{"formula": "CsCl-type MgAu", "xc": "GGA-PBE", "heat of formation [eV atom⁻¹]": -0.62}
{"formula": "RbAgNiF5", "sg": "Imma", "xc": "PBE+U", "heat of formation [eV atom⁻¹]": -2.20}
{"formula": "B13Ge2", "sg": "R-3m", "xc": "PET-OMAD-S (machine-learned potential)", "C44 [GPa]": 73.13, "ν (Hill average)": 0.237, "longitudinal sound speed in the polycrystalline material [km/s]": 8.687, "speed of sound (shear waves, polycrystal) [km/s]": 5.097, "Debye temperature from elastic constants [K]": 799.1}
{"formula": "BaSrTi2O6", "sg": "Amm2", "case": "at 6 GPa", "xc": "PET-OMAD-S (machine-learned potential)", "average volume per atom [Å³/atom]": 11.8}
{"formula": "TiAl", "sg": "P-6m2", "xc": "AM05", "average volume per atom [Å³/atom]": 16.2}
{"formula": "Fe4CoPt2Ni", "sg": "Amm2", "case": "+1.8% shear strain between [001] and [010]", "xc": "GGA-PBEsol", "average nearest-neighbor distance ⟨dNN⟩ [Å]": 2.498, "shortest Co nearest-neighbour distance [Å]": 2.439, "longest Co–neighbour distance in the first coordination sphere [Å]": 2.719}
{"formula": "potassium hexabromoselenate", "sg": "Fm-3m", "xc": "rSCAN", "me* [m0]": 0.36}
{"formula": "ZrTaCu2", "sg": "P4mm", "case": "+3% biaxial strain in the (001) plane", "xc": "GGA-PBEsol", "average volume per atom [Å³/atom]": 15.8}
{"formula": "Mn2CoO3", "sg": "Immm", "case": "-0.8% biaxial strain in the (001) plane", "xc": "GGA-PBEsol", "lattice parameter a [Å]": 3.014, "lattice constant b [Å]": 4.255, "unit-cell parameter c [Å]": 9.011, "density ρ [g/cm3]": 6.231, "average nearest-neighbor distance ⟨dNN⟩ [Å]": 2.116, "shortest Mn nearest-neighbour distance [Å]": 2.105}
{"formula": "GaBP2", "sg": "R3m", "xc": "rSCAN", "calculated Eg (direct) [eV]": 1.425}
{"formula": "ordered Zr0.5Ti1.5VN3", "sg": "Pmm2", "xc": "PET-MAD-S 1.6 (machine-learned potential)", "lowest ω_opt(Γ) (< 0 if imaginary) [cm^-1]": -128.4}
{"formula": "Fe3CoNi3", "sg": "Cm", "xc": "GGA-PBE", "net spin moment [Bohr magnetons per atom]": 1.58}